Crystal, Space group, System, Theory, Result
(C8H6O4)(C4H4N2), P-1, -, r2SCAN+SOC, r²SCAN energy gap with spin-orbit interaction 3.03 eV
Sn4SbSeS2, P2/m, -, r2SCAN+rVV10, formation energy from the elements -0.27 eV atom⁻¹
C15H11NO2S, P-1, -, r2SCAN+rVV10, zz component of the N electric-field-gradient tensor in its principal axis system -7.86 ×10²¹ V/m²; asymmetry parameter η of the N EFG tensor 0.44; magnitude of e²qQ/h at the N site 3.89 MHz; highest nuclear quadrupole resonance frequency of nitrogen 3.34 MHz; zz component of the S electric-field-gradient tensor in its principal axis system -34.2 ×10²¹ V/m²; asymmetry parameter η of the S EFG tensor 0.79
Na3Ca(BO3)2, P-3m1, -, r2SCAN, calculated full band gap of the gapped spin channel 3.99 eV
BaSnCl6, Cc, tin-119 Mössbauer spectra, r2SCAN+rVV10, "δIS (Sn, rel. to CaSnO3 or SnO2) 0.67 mm/s; quadrupole splitting ΔEQ of Sn -0.26 mm/s; zz component of the Sn electric-field-gradient tensor in its principal axis system 3.08 ×10²¹ V/m²; asymmetry parameter η of the Sn EFG tensor 0.39"
LaRuSb2, P4/nmm, -, r2SCAN+rVV10, 450 nm reflectance 45 %; 550 nm reflectance 46 %; 633 nm reflectance 52 %; 650 nm reflectance 53 %
Ti4VRu5, P4/mmm, -, r2SCAN, zz component of the V electric-field-gradient tensor in its principal axis system -1.76 ×10²¹ V/m²; asymmetry parameter η of the V EFG tensor 0.37; magnitude of e²qQ/h at the V site 2.21 MHz; highest nuclear quadrupole resonance frequency of vanadium 0.468 MHz
Ce2CoIn8, P4/mmm, -, r2SCAN, 450 nm reflectance 58 %; 550 nm reflectance 61 %; 633 nm reflectance 63 %; 650 nm reflectance 63 %
Y3InS6, Pnnm, -, r2SCAN+SOC, VB spin splitting 0.00 meV; valence-band spin-splitting strength αv 0.00 eV Å; conduction-band spin splitting 0.00 meV; k-linear conduction-band spin-splitting coefficient 0.00 eV Å
(O2)AuF6, P-1, -, r2SCAN+rVV10, magnetic polarization J 0.10 T
orthorhombic LaTiO3, Pnma, -, r2SCAN+U, conduction-band density-of-states effective mass 1.8 m₀; electron effective density of states (Nc) at room temperature 6.1e+19 per cm³; separation between the lowest conduction band and the next one of the same spin 0.28 eV; effective mass (holes) 7.3 m₀; valence-band density-of-states effective mass 9.7 m₀; effective DOS Nv (T = 300 K) 7.6e+20 per cm³
EuZn2Sn2, P4/nmm, -, r2SCAN, "plasma energy 4.19 eV; rms band velocity at the Fermi level 8.39 ×10⁵ m/s; bulk resistivity × electron mean free path 26.0 ×10⁻¹⁶ Ω m²; minimum plasma frequency 1.07 eV; ωp,max 5.07 eV; figure of merit ρλ along the optimal transport axis 18.0 ×10⁻¹⁶ Ω m²"